Simulation summary

- LiTi<sub>5</sub>Sb<sub>3</sub> [No. 193]: r²SCAN+rVV10 density 6.37 g/cc, energy relative to the most stable decomposition products 100 meV/atom, crystal binding energy relative to isolated atoms 4.34 eV/atom, DOS at the Fermi level 0.47 per eV per atom
- TlAg<sub>2</sub>GaTe<sub>4</sub> [No. 82], (110) surface: r²SCAN+rVV10 surface energy σ 0.37 J/m²
- AsS<sub>2</sub> [No. 12]: rev-vdW-DF2 exfoliation energy normalised by in-plane area 21.2 meV/Å²
- Li3Al2CrO6 [C2/m]: r2SCAN density 3.73 g/cc, energy relative to the most stable decomposition products 8 meV/atom, crystal binding energy relative to isolated atoms 5.48 eV/atom
- Pt<sub>3</sub>Si [No. 62], (101) surface: r2SCAN electron work function 5.40 eV
- MgAl<sub>2</sub>O<sub>4</sub> [No. 74]: HSE06 calculated smallest direct band-gap energy E<sub>g</sub>,dir 6.38 eV
- CaCu5-type LaNi<sub>5</sub> [No. 191]: r2SCAN density 8.56 g/cc, energy relative to the most stable decomposition products -33 meV/atom, crystal binding energy relative to isolated atoms 4.77 eV/atom, DOS at the Fermi level 0.70 per eV per atom [measured: density 8.27 g/cm³ (CaCu5 type, from unit cell)]
- SnBrCl [Pnma]: r2SCAN B<sub>0</sub> 12 GPa
- Ni<sub>8</sub>Ir<sub>2</sub>Ge [No. 12]: r2SCAN largest atomic magnetic moment 0.64 μ_B, magnetic polarization J 0.43 T, absolute value of the spin polarization at E<sub>F</sub> 52 %, lowest energy among non-FM spin configurations, referenced to FM 7 meV per magnetic atom
- Ti2Ir6B [Fm-3m]: r2SCAN formation enthalpy -0.76 eV/atom
- TiV<sub>3</sub>C [No. 62], (100) surface: r2SCAN surface energy σ 2.76 J/m²
- Y<sub>2</sub>AgS [No. 63], neutral vacancy on the yttrium sublattice, Y-rich limit: r²SCAN+rVV10 energy of formation 2.29 eV